## anti-rutile dititanium nitride (210) surface
r2SCAN meta-GGA results
work function: 3.92 eV

## LiFeP [P4/nmm, No. 129]
r²SCAN+rVV10 results
energy of formation: -0.59 eV per atom

## Sr$_{9}$Bi$_{3}$N$_{2}$ [P4/mmm, No. 123]
r²SCAN+rVV10 results
bulk modulus: 37 GPa

## Y$_{2}$Rh$_{3}$Ge [R$\bar{3}$m, No. 166], wavelength: 1240, thickness: 10
r²SCAN, for the best-conducting or the mean polarisation results
remark: above a zero of ε1 at 3.49 eV that is too damped to count
energy of the lowest plasmon for the best-conducting or the mean polarisation: 12.27 eV

## Al$_{2}$GeO$_{4}$(OH)$_{2}$ [C2/c, No. 15]
r2SCAN meta-GGA results
volume: 8.9 Å³ per atom

## yttrium oxyselenide (Y$_{2}$O$_{2}$Se) [P$\bar{3}$m1, No. 164]
r2SCAN meta-GGA results
lattice thermal conductivity along a at 300 K by the Boltzmann equation in r2SCAN: 15.75 W/(m K)
lattice thermal conductivity along b at 300 K by the Boltzmann equation in r2SCAN: 15.75 W/(m K)
lattice thermal conductivity along c at 300 K by the Boltzmann equation in r2SCAN: 13.60 W/(m K)
free path beyond which half of the heat is carried at 300 K by the Boltzmann equation in r2SCAN: 39.1 nm
mean lattice thermal conductivity with one isotope of each element at 300 K by the Boltzmann equation in r2SCAN: 15.67 W/(m K)
share of the heat-carrying phonons' scattering that is by four-phonon collisions at 300 K by the Boltzmann equation in r2SCAN: 4.9 %

## Fe6Ga2B [P4/mmm]
r2SCAN meta-GGA results
bulk modulus: 149 GPa

## La$_{2}$Si$_{3}$O$_{9}$ (10$\bar{1}$0) surface [P6$_{3}$/m, No. 176]
r2SCAN meta-GGA results
ionization potential: 6.25 eV

## YCu$_{3}$Se$_{3}$ [R$\bar{3}$, No. 148]
r2SCAN meta-GGA results
shear modulus: 27 GPa
Young's modulus: 71 GPa

## Ca$_{2}$NdTaO$_{6}$ [P2$_{1}$, No. 4]
a fit to the RPA's screening (on r²SCAN's bands) results
inverse range of the screening: 1.41 Å⁻¹

## rhombohedral bismuth iron oxide [R3c, No. 161]
derived from displacements and Berry phases for the dielectric response (r²SCAN) results
lowest polar vibration: 81 cm⁻¹

## La$_{3}$NTe$_{3}$ [Pnma, No. 62], temperature: 300
Boltzmann equation in PBEsol results
mean lattice thermal conductivity at 300 K by the Boltzmann equation in PBEsol: 1.09 W/(m K)
lattice thermal conductivity in its worst direction at 300 K by the Boltzmann equation in PBEsol: 0.69 W/(m K)
ratio of the best direction's lattice thermal conductivity to the worst's at 300 K by the Boltzmann equation in PBEsol: 2.56
mean width of the phonons, as a share of their frequency, at 300 K by the Boltzmann equation in PBEsol: 2.54 %
share of the lattice thermal conductivity that is tunnelling between modes at 300 K by the Boltzmann equation in PBEsol: 13.19 %

## ordered CdTe$_{0.875}$S$_{0.125}$ [F$\bar{4}$3m, No. 216]
r²SCAN+rVV10 results
volume: 33.3 Å³ per atom

## YBi$_{3}$Te$_{6}$ [R3m, No. 160]
AMSET without the carriers' screening of phonons (r²SCAN's bands fitted to HSE06's, with spin-orbit coupling) results
mobility of electrons at 600 K by AMSET: 59 cm²/(V s)
peak power factor with electrons at 600 K by AMSET: 11.3 μW/(cm K²)
Seebeck coefficient with 10¹⁹ electrons per cm³ at 600 K by AMSET: -138 μV/K
peak figure of merit with electrons at 600 K for an assumed lattice: 0.39
mobility of electrons at 600 K by AMSET along the second-best axis: 76 cm²/(V s)
rate at which polar phonons scatter electrons in the pure crystal at 600 K: 98.7 per ps

## stannite copper cadmium germanium selenide
r2SCAN meta-GGA results
net moment: 0.00 μB per atom

## Ni$_{2}$FeTi$_{3}$(PO$_{4}$)$_{6}$ [R3, No. 146]
r²SCAN+U results
density: 3.41 g/cm³
energy above competing phases: 29 meV/atom